crystal	symmetry	case	functional	remark	energy of substitution [eV]
tetragonal PtLa2N2	I4/mmm, no. 139	P_N center, 1 in 10	r2SCAN+rVV10	-	1.11
hexagonal WSTe	P-6m2, no. 187	As_Te center, 1 in 8	r2SCAN+D3(BJ)-ATM	-	0.35
HfZrSn	P31m	Nb substituting for Hf, 1 in 9	PET-OMat-S (machine-learned potential)	-	0.42
monoclinic In5As3S3	Pm, no. 6	Cd_In center (next to 4 As), 1 in 15	r2SCAN+D3(BJ)	doubtful: it includes the strain energy of another functional's geometry	1.12
Fe5Al2Si	Fmmm	In substituting for Si, 1 in 4	TM	doubtful: it includes the strain energy of another functional's geometry	3.52
monoclinic BiCoLa2Ca	P2/m, no. 10	Ba_La center, 1 in 12	vdW-DF-C09	doubtful: it includes the strain energy of another functional's geometry	0.49
tetragonal Pt9Mg2Sb	P4/mmm, no. 123	Cd_Mg center, 1 in 8	optPBE-vdW	-	1.77
monoclinic AlGa3PAs3	Pc, no. 7	Hg_Al center, 1 in 4	r2SCAN+SOC	doubtful: it includes the strain energy of another functional's geometry	1.60
stannite CZGeS	-	Bi_Zn center, 1 in 4	HSE06	doubtful: it includes the strain energy of another functional's geometry	3.72
rhombohedral AlB4P3As2	R3m, no. 160	Sb_P center (site 1 of 3), 1 in 12	PBEsol	-	1.62
monoclinic Al5GaIn2As8	Pm, no. 6	Zn_Al center (site 5 of 5), 1 in 10	r2SCAN	-	1.25
orthorhombic MoNbTa2S8	Pmm2, no. 25	Br_S center (next to 2 Mo and 1 Ta), 1 in 16	HSE06+D3(BJ)	-	-0.16
orthorhombic trizinc divanadate	Cmce, no. 64	Sn_V center, 1 in 4	optB88-vdW	doubtful: it includes the strain energy of another functional's geometry	6.29
CsCl-type AlPd	-	Hg_Al center, 1 in 16	mBEEF	doubtful	1.96
monoclinic CdCu2GeS3Te	Cm, no. 8	P_S center (site 1 of 2), 1 in 12	WC	doubtful: it includes the strain energy of another functional's geometry	1.07
LaIrSiN	P4/nmm	Pb substituting for Ir, 1 in 8	rev-vdW-DF2	doubtful: it includes the strain energy of another functional's geometry	5.12
monoclinic Ga2CuAgSe2Te2	C2, no. 5	I_Te center, 1 in 10	SevenNet-l3i5+D3(BJ) (machine-learned potential)	-	-0.18
tetragonal ordered PbS0.25Se0.75	P4/mmm, no. 123	As_Se center (site 2 of 2), 1 in 12	SevenNet-l3i5 (machine-learned potential)	-	1.10
Pd2Te2SeS	-	Br_Se center in a sheet, 1 in 4	HSE06+D3(BJ)	doubtful: it includes the strain energy of another functional's geometry	0.15
Heusler GaCo2Fe	-	Ir_Ga center, 1 in 8	r2SCAN	-	0.61
InGaZnO4	R3m	B substituting for Ga, 1 in 4	r2SCAN+D3(BJ)-ATM	-	1.39
D019 Mn3Ge	-	Ir_Ge center, 1 in 6	r2SCAN+rVV10	-	0.09
orthorhombic SnAuScS2Se	Cmcm, no. 63	Br_Se center, 1 in 6	LDA	doubtful: it includes the strain energy of another functional's geometry	-0.48
CaCuO2	P4/mmm	W substituting for Ca, 1 in 8	HSE06	-	4.03
trigonal ZnCd2Se3	P31m, no. 157	Te_Se center (next to 3 Cd and 1 Zn), 1 in 18	r2SCAN	-	0.67
hexagonal Zn2Sr	P63/mmc, no. 194	Mg_Zn center (6-fold site), 1 in 24	r2SCAN	-	0.42
tetragonal Au3PtZr2	P4mm, no. 99	Mo_Zr center (next to 6 Au and 4 Pt), 1 in 8	optB88-vdW	doubtful: it includes the strain energy of another functional's geometry	3.25
thortveitite-type In2Ge2O7	C2/m	Mn substituting for Ge, 1 in 6	PBEsol	-	1.09
tetragonal AlGa3In2Sb6	P-4m2, no. 115	Ge_Sb center (site 1 of 3), 1 in 12	PBEsol	-	0.66
tetragonal CoRhTa4	P4/mcc, no. 124	Cu_Co center, 1 in 4	PET-OMat-S (machine-learned potential)	-	1.04
orthorhombic SnSi13	Imm2, no. 44	Ga_Si center (site 1 of 7), 1 in 26	HSE06	doubtful: it includes the strain energy of another functional's geometry	0.80
tetragonal Sn3In	I4/mmm, no. 139	Ag_In center, 1 in 9	HSE06	-	0.20